Computed values

Task: estimate the r2SCAN+rVV10 result for the etch step (*Ge)(*Si)GeCl2 + Cl(g) → (*Ge)GeCl3 + *Si• (Cl• breaking the Ge-Si back bond, from the Ge side; once the site has reacted with 1 Cl2) on Si0.5Ge0.5(100) 2×1 with a single Cl bonded to each dimer atom (at a site where one Ge atom starts bonded to Cl at 2.18, Cl at 2.27, Si at 2.44, Ge at 2.53 Å, 1.22 nm² cell) (remark: includes the strain of a crowded layer; one random arrangement of the alloy; the path was followed in a higher electronic state).
Answer: new Ge–Cl bond length in the product 2.17 Å